cubic O8 Pa3 Pu1 [Pm-3m] by r2SCAN meta-GGA => shortest Pa–O bond length 2.34 angstrom, shortest Pu–O bond length 2.42 angstrom